Calculated properties

| formula | space group | theory | mean spins with what they induce (Fe) [μB] |
|---|---|---|---|
| zirconium iron antimonide Zr<sub>5</sub>FeSb<sub>2</sub> | I4/mcm | r2SCAN meta-GGA | 2.78 |